[DFT (r2SCAN)] Mg3PN (space group Pm-3m), (210) surface: E_surf = 1.42 J/m^2
[r2SCAN+rVV10 with HSE06 band edges] R-3m KSmS2(10-14) on Fm-3m PbS(100) (remark: 4f levels left out): valence band offset (KSmS₂ relative to PbS) = -1.45 eV, conduction band offset (KSmS₂ relative to PbS) = 1.19 eV
[HSE06 + SOC] In₀.₅₆₂₅Al₀.₀₆₂₅Ga₀.₃₇₅As/AlAs₀.₁₈₇₅Sb₀.₈₁₂₅ interface grown on InP(001): conduction band offset (AlAs₀.₁₈₇₅Sb₀.₈₁₂₅ relative to In₀.₅₆₂₅Al₀.₀₆₂₅Ga₀.₃₇₅As) = 0.836 eV, valence band offset (In₀.₅₆₂₅Al₀.₀₆₂₅Ga₀.₃₇₅As relative to AlAs₀.₁₈₇₅Sb₀.₈₁₂₅) = -0.330 eV, computed energy gap of In₀.₅₆₂₅Al₀.₀₆₂₅Ga₀.₃₇₅As = 0.691 eV, computed energy gap of AlAs₀.₁₈₇₅Sb₀.₈₁₂₅ = 1.20 eV
[DFT (r2SCAN)] Mg₇Zn₈In₅N₅S₁₅ (space group Pmc2₁, no. 26): bulk modulus K = 81 GPa
[r2SCAN+rVV10] Al₂Si₈C₉O (space group P3m1, no. 156): net spin moment = 0.00 μ_B/atom
[r2SCAN+rVV10 with HSE06 band edges] Fm-3m Au(111) on P63/mmc WSe2(0001) (remark: this method failed a lab check: a barrier's change between two metals on one substrate): barrier height ΦBn = 0.757 eV, barrier height ΦBp = 0.659 eV
[HSE06 with r2SCAN's spin-orbit shift] 2D heterostructure WSe₂/HfS₂: computed energy gap of HfS₂ = 2.01 eV, computed energy gap of WSe₂ = 1.72 eV
[r2SCAN+U] K₂Fe₂SiO₆ (space group P4₃, no. 78): ρ_calc = 2.88 g cm⁻³, formation energy ΔEcp relative to the most competing phases = 22 meV/atom
[r2SCAN+rVV10] R-3m PtCoO2(01-12) on F-43m BAs(110) (remark: this method failed a lab check: work of separation): work of separation = 1.57 J/m^2
[r2SCAN+rVV10 with HSE06 band edges] P63mc GaN(10-10) on P42/mnm SnO2(110): valence band offset (GaN relative to SnO₂) = 1.62 eV, conduction band offset (GaN relative to SnO₂) = 1.97 eV
[r2SCAN+rVV10] monoclinic Al₂Ge₂O₇(111̄)/tetragonal Zr₃GeO₈(103) interface: work of separation = 1.77 J/m^2, shortest interatomic distance across the interface = 1.78 Å, potential step due to the interface dipole = 0.288 eV
[DFT (r2SCAN)] Zr₂BeB₃ (space group P6/mmm, no. 191): modulus of rigidity (G) = 204 GPa, E-modulus = 460 GPa
[r2SCAN+rVV10 with HSE06 band edges] hexagonal ZnO(101̄0) on top of wurtzite-derived Zn₂PN₃(100): valence band offset (ZnO relative to Zn₂PN₃) = -0.673 eV, conduction band offset (ZnO relative to Zn₂PN₃) = -2.36 eV
[r2SCAN+rVV10] MgInF₃ (space group Pm3̄m, no. 221): ΔEf = -2.99 eV per atom
[r2SCAN+rVV10] P-6m2 GaSe(0001) on Fm-3m MgSe(100): work of separation = 0.238 J/m^2, shortest interatomic distance across the interface = 3.61 Å, potential step due to the interface dipole = -0.0454 eV
[DFT (r2SCAN)] V₃CoB₄ (space group Pmm2, no. 25): ΔEf = -0.69 eV per atom